DFT results

| crystal | space group | system | functional | result |
|---|---|---|---|---|
| Pt7PdTe12 | Pm, #6 | - | DFT (PBEsol) | electronic DOS in a window of about ±0.4 eV centered on the Fermi energy 0.348 states/eV per atom; energy of mixing ΔE_mix (reference states: Pt2Te3 and Pd2Te3, both in space group R-3m) 4.542 meV per atom |
| Ga2GeBi | I-42d, #122 | neutral point defect Ar_i, 32-atom cell, from the pure elements | PET-OMAD-S (machine-learned potential) | ΔE_f 0.9 eV |